Calculated properties

crystal; symmetry; case; functional; remark; formation energy [eV]
GaAl2As3; P3m1; neutral Ga vacancy (site 1 of 2), 36-atom cell, from the pure elements; LDA; doubtful: it includes the strain energy of another functional's geometry; 3.79